Relaxed structures from a DFT study of interstitial H near the interface of Al2O3 on cation-terminated In0.5Ga0.5As(001)

They can include metastable forms and reference structures, such as a clean host or a free molecule. Learned potentials proposed many of the starting structures, and made any amorphous part.

A periodic cell (Al116As96Ga56H5In56O196, charge +1), relaxed in HSE06:
525
Lattice="11.849 11.7451 0 -11.849 11.7451 0 0.4268 0.5867 31.418" pbc="T T T"
In -5.328 5.639 0.018
In -5.327 17.381 0.02
Ga -2.756 3.135 0.08
O -3.982 10.58 0.123
O 7.866 10.578 0.125
In -11.349 11.851 0.065
In 0.497 11.852 0.064
Ga -2.755 14.879 0.082
Ga 2.674 3.311 0.226
Ga 2.674 15.06 0.225
In -0.42 6.612 0.269
In -0.418 18.356 0.268
In -5.702 11.8 0.454
In 6.148 11.8 0.456
Ga -8.915 9.171 0.839
Ga 2.931 9.17 0.842
Ga -2.876 9.27 0.832
Ga 8.974 9.269 0.832
As 4.404 4.745 1.516
As 4.404 16.495 1.513
As -1.58 4.715 1.653
As -4.191 13.548 1.655
As 7.66 13.549 1.654
As -1.579 16.46 1.653
As -4.304 7.458 1.751
As 1.561 7.47 1.821
As -10.144 13.411 1.821
As 1.703 13.414 1.819
As -4.301 19.2 1.751
As 1.563 19.219 1.816
As -1.292 10.775 1.87
As 10.56 10.774 1.868
As -7.406 10.631 2.009
As 4.443 10.631 2.01
In 0.068 3.221 3.097
In -5.905 15.014 3.065
In 0.068 14.969 3.1
In 5.948 15.021 3.061
Ga -2.94 6.076 3.246
Ga 3.125 6.089 3.185
Ga -2.812 12.11 3.22
Ga 9.043 12.112 3.217
Ga -2.937 17.819 3.248
Ga 3.127 17.843 3.182
In -5.829 8.966 3.272
In 6.024 8.966 3.268
In 0.099 9.12 3.296
In 0.105 20.866 3.295
Ga -8.821 12.097 3.398
Ga 3.029 12.103 3.393
As 1.708 4.631 4.622
As -4.198 10.539 4.624
As 7.659 10.538 4.616
As 1.704 16.391 4.614
As -1.512 1.849 4.703
As -4.307 4.628 4.689
As -7.488 7.607 4.729
As -1.529 7.588 4.671
As 4.364 7.604 4.725
As -7.363 13.555 4.715
As -1.518 13.595 4.702
As 4.487 13.563 4.707
As -4.306 16.366 4.688
As -1.518 19.329 4.667
As -10.146 10.545 4.787
As 1.701 10.55 4.781
In 0.064 0.319 6.143
In 0.113 6.124 6.087
In 6 6.137 6.145
Ga -2.872 9.083 6.133
Ga 8.996 9.087 6.123
In -5.792 11.997 6.122
In 6.07 12.011 6.102
In 0.059 12.065 6.136
Ga 3.066 14.996 6.138
In 0.122 17.879 6.104
Ga -2.899 3.234 6.182
Ga 3.057 3.222 6.157
In -5.846 6.146 6.151
Ga -8.797 9.089 6.231
Ga 3.06 9.098 6.213
Ga -2.902 14.975 6.188
As 1.689 1.754 7.624
As -1.494 4.702 7.612
As 4.415 4.684 7.635
As -4.249 7.632 7.614
As 1.671 7.603 7.613
As 7.625 7.614 7.587
As -7.401 10.572 7.638
As -1.52 10.569 7.605
As 4.457 10.584 7.618
As 10.338 10.564 7.607
As -4.239 13.47 7.644
As 1.677 13.538 7.587
As 7.615 13.476 7.638
As -1.498 16.445 7.613
As 4.413 16.442 7.635
As 1.671 19.346 7.641
In 0.058 9.069 9.043
In 6.069 9.104 9.048
Ga 3.076 12.104 9.018
In 0.085 3.216 9.085
Ga 3.03 6.143 9.06
Ga -2.864 6.169 9.067
In -5.838 9.086 9.108
Ga -8.794 12.03 9.091
Ga -2.871 12.01 9.11
Ga 8.993 12.021 9.097
In -5.837 14.955 9.095
In 0.081 14.97 9.095
In 6.025 14.976 9.08
Ga -2.856 17.911 9.079
Ga 3.052 17.897 9.098
In 0.069 20.835 9.078
As 1.625 10.652 10.444
As -4.222 4.709 10.549
As 4.486 7.565 10.509
As -10.186 10.56 10.542
As -4.231 16.448 10.548
As 1.678 4.707 10.557
As -1.508 7.626 10.568
As -4.234 10.54 10.58
As 7.627 10.549 10.569
As -7.435 13.503 10.569
As -1.496 13.482 10.575
As 4.423 13.52 10.554
As 10.358 13.486 10.576
As 1.663 16.458 10.56
As 4.427 19.339 10.573
As -1.498 19.355 10.571
Ga 3.331 9.39 11.581
Ga -2.862 3.238 12.012
Ga 3.035 3.233 12.01
In 0.029 6.097 12.023
Ga -2.895 9.053 12.049
Ga 8.98 9.06 12.03
In -5.803 12.057 12.023
In 6.084 12.098 12.001
Ga -2.857 14.989 12.017
Ga 3.042 15.003 11.992
Ga 3.008 20.802 11.975
In -5.799 6.159 12.064
In 6.077 6.154 12.096
In 0.085 12.036 12.091
In 11.943 12.012 12.061
In 0.096 17.91 12.079
H 2.311 8.393 13.056
As -7.451 10.526 13.362
As 4.435 10.562 13.374
As 1.656 1.822 13.489
As 4.426 4.67 13.492
As -1.527 10.503 13.505
As 10.325 10.509 13.499
As -4.22 13.561 13.487
As 1.654 13.596 13.481
As 7.632 13.573 13.501
As -1.482 16.41 13.541
As 4.422 16.423 13.487
As -1.504 4.645 13.56
As -4.201 7.592 13.586
As -4.169 19.339 13.579
As 1.667 19.402 13.551
As 1.439 7.403 13.836
Ga -8.772 12.026 14.772
Ga 3.049 12.056 14.762
In 6.008 9.123 14.883
In -5.864 9.155 14.891
Ga 8.988 12.042 14.902
Ga -2.864 12.053 14.903
Ga 3.055 17.881 14.944
In -5.866 14.946 15.006
In 5.964 14.957 15.004
In 0.081 3.216 15.097
Ga 3.104 6.03 15.063
Ga -2.845 6.074 15.088
In 0.081 14.994 15.103
Ga -2.811 17.818 15.088
In -0.034 20.758 15.057
In -0.138 9.053 15.186
As -10.256 10.72 16.225
As 1.602 10.718 16.23
As -4.402 10.778 16.314
As 7.439 10.77 16.308
As -7.326 13.229 16.341
As 4.516 13.226 16.336
As 4.517 7.579 16.396
As 4.501 19.33 16.379
As 10.366 13.348 16.498
As -1.474 13.359 16.489
As -4.202 16.294 16.531
As 7.626 16.295 16.539
As 1.769 16.461 16.497
As 1.75 4.659 16.552
As -1.502 7.431 16.742
As -1.446 19.205 16.682
Ga 2.9 9.059 17.423
Ga 2.898 20.815 17.416
Ga -3.119 9.12 17.52
Ga 8.761 9.122 17.5
Ga 3.079 14.663 17.642
Ga -8.768 14.626 17.673
In -5.448 6.459 17.807
In -5.414 18.194 17.814
In 0.412 0.506 18.028
In 0.412 12.267 18.025
Ga -2.975 14.574 18.019
Ga 8.864 14.573 18.016
O 1.529 8.009 18.161
O 1.536 19.758 18.163
In 0.501 6.196 18.343
In -5.754 12.149 18.302
In 6.095 12.141 18.298
In 0.506 17.947 18.317
O -4.502 8.181 18.404
O 7.389 8.169 18.395
O 1.63 2.109 18.621
O 1.629 13.88 18.591
O -3.991 13.245 18.936
O 7.852 13.241 18.934
H -2.217 3.724 19.029
O -7.497 15.081 18.964
O 4.349 15.083 18.951
H -2.207 15.47 19.03
O -9.014 10.03 19.093
O 2.842 10.02 19.093
O -3.092 10.166 19.134
O 8.768 10.17 19.116
O 3.387 6.023 19.525
O 3.39 17.768 19.519
Al 1.378 8.992 19.601
O -7.495 12.462 19.601
O 4.361 12.452 19.6
Al 1.379 20.74 19.599
O -6.102 10.28 19.685
O 5.756 10.265 19.672
O 0.746 4.623 19.785
Al 4.594 4.841 19.807
Al -4.622 9.31 19.778
Al 7.246 9.303 19.765
O 0.742 16.376 19.765
Al 4.595 16.585 19.802
O -5.767 17.582 19.793
O 6.083 17.58 19.792
O -0.315 21.095 19.849
O -0.316 9.346 19.851
O -0.185 11.773 19.937
O 11.659 11.775 19.944
Al 1.177 2.957 20.099
Al -1.638 10.643 20.136
Al 10.211 10.643 20.134
Al 1.179 14.713 20.081
Al -7.792 10.805 20.152
Al 4.068 10.795 20.151
O -0.031 6.958 20.471
O -0.034 18.708 20.463
Al -7.441 13.998 20.595
Al 4.405 13.997 20.586
O -0.36 2.504 20.832
Al -3.806 13.226 20.76
Al 8.038 13.225 20.76
O -0.353 14.251 20.823
O -5.543 13.956 20.907
O 6.303 13.958 20.905
Al 3.126 6.814 21.009
O 2.298 8.323 20.952
Al 3.125 18.56 21.003
O 2.299 20.07 20.95
O 2.633 2.938 21.106
O -2.246 12.236 21.118
O 9.596 12.235 21.12
O 2.63 14.683 21.093
O -4.632 8.214 21.202
O 7.221 8.211 21.195
Al 0.485 17.265 21.249
Al 0.486 5.516 21.266
Al -0.81 8.343 21.343
Al -0.811 20.089 21.337
Al -5.622 6.713 21.362
Al 6.228 6.714 21.364
O -2.229 9.533 21.408
O -7.062 15.772 21.388
O 4.782 15.77 21.383
O -2.235 21.273 21.398
O -3.247 14.845 21.502
O 8.598 14.845 21.505
Al -0.395 12.593 21.631
Al 11.448 12.591 21.634
O -8.635 10.629 21.797
O 3.221 10.624 21.796
O -4.468 11.935 21.929
O 7.374 11.936 21.93
Al -1.52 15.032 21.947
Al -5.105 15.434 21.917
Al 6.741 15.435 21.917
Al -1.525 3.287 21.954
O 2.151 5.666 22.003
O 4.583 6.929 21.987
O 2.148 17.409 21.991
O 4.581 18.673 21.984
O -0.863 4.912 22.245
O -7.506 12.936 22.177
O 4.339 12.939 22.173
O -0.859 16.657 22.235
Al 3.098 4.088 22.449
O -10.573 12.676 22.388
O 1.281 12.673 22.384
Al 3.097 15.833 22.44
O -4.884 17.185 22.355
O 6.961 17.186 22.358
O -1.92 7.391 22.469
Al -3.321 8.551 22.496
O 0.374 9.046 22.525
Al 2.19 9.253 22.47
O -1.919 19.136 22.468
Al -3.322 20.295 22.492
O 0.372 20.791 22.523
Al 2.188 20.999 22.468
Al -5.827 12.835 22.621
Al 6.017 12.838 22.621
Al -2.832 11.494 22.808
Al 9.012 11.496 22.809
Al -8.949 12.114 22.821
Al 2.903 12.109 22.819
O -0.947 11.433 23.012
O 10.897 11.432 23.013
O -0.811 2.32 23.259
O -0.805 14.064 23.251
O -5.286 14.439 23.362
O 6.557 14.439 23.362
Al -1.542 6.037 23.501
Al -1.536 17.78 23.493
O 1.633 3.751 23.612
O 2.917 8.102 23.629
O 1.638 15.494 23.609
O 2.917 19.847 23.626
O 4.189 4.76 23.702
O -3.263 9.962 23.661
O 8.584 9.96 23.658
O 4.188 16.505 23.697
Al 1.066 2.064 23.791
Al 3.837 6.563 23.808
O -4.212 7.69 23.834
Al -0.008 10.222 23.811
Al 1.071 13.807 23.788
Al 3.841 18.31 23.804
O -4.215 19.433 23.83
Al -0.01 21.966 23.81
Al -4.546 5.991 24.046
O -2.967 12.905 23.956
O 8.877 12.904 23.959
Al -4.533 17.732 24.041
O 1.826 10.33 24.059
O 1.823 22.074 24.059
O -2.872 5.183 24.248
O -2.864 16.924 24.242
O -0.065 6.363 24.442
O -5.635 12.207 24.384
O 6.208 12.208 24.385
O -9.023 13.035 24.359
O 2.828 13.03 24.359
O -0.063 18.107 24.44
Al -4.472 13.519 24.6
Al 7.372 13.519 24.601
Al 1.213 5.112 24.731
O 5.306 6.813 24.742
Al 1.217 16.857 24.726
O 5.313 18.561 24.734
Al -1.506 13.435 24.913
Al 10.339 13.435 24.917
Al -3.641 8.945 25.093
Al 8.207 8.943 25.091
Al 2.433 8.978 25.09
Al 2.432 20.722 25.087
O 0.269 1.463 25.238
O -0.791 9.561 25.235
O 0.272 13.207 25.234
Al -6.781 16.417 25.248
Al 5.064 16.407 25.244
O -5.019 16.537 25.245
O 6.824 16.533 25.246
O 2.663 17.69 25.248
O -0.793 21.305 25.235
O 2.66 5.944 25.251
O -5.462 9.554 25.399
O 6.386 9.552 25.399
O -2.34 7.57 25.548
O -2.344 19.313 25.547
Al -3.288 4.148 25.72
Al -0.415 7.775 25.704
Al -3.283 15.893 25.718
Al -0.416 19.518 25.701
O -1.584 3.369 25.795
O -1.58 15.113 25.791
Al -6.421 8.166 25.893
Al 5.427 8.165 25.896
Al -5.734 11.235 25.866
Al 6.114 11.233 25.868
Al -8.126 13.223 25.884
Al 3.722 13.217 25.884
O -7.202 14.79 25.969
O 4.645 14.785 25.969
O -3.979 14.269 26.057
O 7.867 14.268 26.058
O 1.277 8.318 26.208
O 3.757 8.765 26.209
O 1.277 20.062 26.206
O 3.758 20.508 26.205
O 1.06 4.316 26.313
O -2.067 12.254 26.288
O 9.78 12.254 26.291
O 1.063 16.061 26.309
O -7.235 11.83 26.545
O 4.613 11.825 26.548
O -3.221 9.706 26.685
O 8.626 9.705 26.683
Al -1.53 10.513 26.694
Al 10.318 10.512 26.693
Al 0.768 1.059 26.841
Al 0.768 12.804 26.84
O 4.555 5.372 26.909
O 4.554 17.115 26.904
Al 2.645 5.115 27.018
Al 2.645 16.86 27.016
Al -0.4 3.674 27.096
O -0.683 6.577 27.053
Al -2.446 6.661 27.053
O -5.251 7.479 27.082
O 6.598 7.48 27.085
O 0.277 11.186 27.06
O -9.427 13.242 27.122
O 2.422 13.239 27.122
Al -0.398 15.419 27.093
O -0.684 18.322 27.052
Al -2.446 18.406 27.053
O 0.276 22.931 27.059
O -4.868 12.064 27.218
O 6.98 12.062 27.219
O -3.112 5.059 27.257
O -3.107 16.802 27.256
Al -3.358 13.042 27.379
Al 8.489 13.043 27.381
Al 2.63 8.104 27.59
Al 2.631 19.848 27.587
Al -6.976 15.425 27.736
Al 4.872 15.424 27.735
O -0.267 2.077 27.877
O -0.267 13.823 27.875
O 1.948 6.464 27.981
Al -4.187 8.846 28.025
Al 7.662 8.847 28.026
O 1.948 18.209 27.978
Al 5.621 6.344 28.127
Al 5.62 18.089 28.123
O 3.123 3.822 28.207
O -0.996 9.463 28.207
O 3.123 15.566 28.206
O -0.996 21.208 28.206
Al 0.289 6.214 28.446
O 4.193 7.575 28.4
O -5.752 9.711 28.443
O 6.097 9.711 28.447
Al -6.408 12.138 28.353
Al 5.44 12.136 28.355
Al 0.29 17.96 28.444
O 4.194 19.319 28.397
O -2.958 7.475 28.462
O -6.916 13.86 28.477
O 4.932 13.859 28.477
O -3.061 14.432 28.533
O 8.781 14.434 28.533
O -5.569 16.376 28.477
O 6.277 16.376 28.477
O -2.959 19.22 28.463
Al 0.396 10.421 28.61
Al 0.397 22.164 28.608
O -0.073 4.505 28.688
O 1.991 9.537 28.678
Al -3.83 15.981 28.72
Al 8.016 15.983 28.721
O -0.072 16.25 28.685
O 1.993 21.282 28.675
O -2.589 12.078 28.841
O 9.259 12.08 28.845
Al -8.745 13.712 28.753
Al 3.103 13.711 28.753
O -8.109 11.916 29.138
O 3.739 11.915 29.141
Al -1.237 13.141 29.235
Al 10.615 13.137 29.238
Al -1.83 8.484 29.45
Al -6.628 8.572 29.419
Al 5.221 8.572 29.423
Al -1.83 20.229 29.45
O -3.376 9.519 29.502
O 8.474 9.519 29.502
O -0.379 7.197 29.678
Al -8.793 10.484 29.746
Al 3.054 10.484 29.75
O -0.059 11.77 29.721
O -0.378 18.942 29.677
O -0.057 23.512 29.721
O -5.653 7.116 29.75
O 6.194 7.115 29.755
Al -3.765 11.168 29.776
Al 8.083 11.168 29.778
O -5.317 12.043 29.835
O 6.532 12.042 29.837
O 1.742 2.136 29.918
O 1.741 13.881 29.918
Al 0.654 3.537 30.018
Al 0.654 15.283 30.017
O -3.53 4.759 30.443
O -3.529 16.502 30.443
O -0.947 2.681 30.561
O -7.645 9.388 30.571
O 4.202 9.388 30.575
O -0.947 14.428 30.56
H -7.693 15.007 30.681
H 4.155 15.008 30.679
O 1.5 4.643 31.073
O 1.5 16.391 31.07
O -1.391 8.796 31.179
O -9.679 10.785 31.233
O 2.167 10.784 31.236
O -1.39 20.54 31.179
